{"formula": "NiSnO3", "sg": "R-3", "xc": "HSE06", "calculated bandgap energy [eV]": 3.36}